At the SevenNet-l3i5 (machine-learned potential) level, Ba2LiAuO4 (P4/mmm) shows a cell volume per atom of 17 Å3/atom.

At the GGA-PBEsol level, CoSnCl2F4 (P-1) (remark: doubtful: the gap is so narrow that the bands may be inverted) shows a hole eff. mass (directional harmonic avg.) of 7.827 m₀.

At the GGA-PBEsol level, Sr2ZnAs2 (P3m1) shows a cell volume per atom of 29 Å3/atom.

At the LDA level, In2BSb3 (P3m1) shows a cell volume per atom of 28 Å3/atom.